At the PBE level, TiC on GaN with an interlayer of ten aluminum nitride planes followed by two gallium nitride planes (strain −1%, indium in plane no. 3 of the channel) (remark: planes in order from the GaN) shows a sheet electron density of 10.7 10¹²/cm², a mean value of the barrier height of 2.33 eV, a buckling height of the least buckled nitride plane of 0.60 Å, a 2DEG depth of 5.98 Å and a sub-band separation of 1.01 eV.